Simulation summary

r2SCAN meta-GGA gives NaOs2Cl6 (C2/m, monoclinic) a mean atomic volume of 22.2 Å3/atom.